Computed values

Pb4SSe2Te (R3m) by r²SCAN → cell length a 4.395 Å, c lattice constant 43.01 Å, ρ_calc 7.936 g/cm3, mean distance to the closest neighbouring atom 3.077 Å
dimagnesium carbide (Mg2C) (Fm-3m), +3% biaxial strain in the (001) plane by PBEsol (remark: doubtful) → direction-averaged optical dielectric constant 9.559, n∞ (orientational average) 3.092
MgCd3SeTe3 (Pmm2), -2% uniaxial strain along [010] by r²SCAN → maximum first-shell bond length around cadmium 2.828 Å, average lateral strain 0.699 %
Mg3SnS4 (P4/mmm) by PET-OMat-S (machine-learned potential) (remark: without LO-TO splitting) → highest optical phonon frequency at Γ 300 cm⁻¹